{"formula": "an extra C atom in amorphous Ta75Si25", "case": "mean over cells", "xc": "r2SCAN on a learned potential's geometries", "remark": "a learned potential made the glass; too high, as those sites weren't relaxed in DFT", "median site-energy offset above the most stable site, excluding it [eV]": 2.16}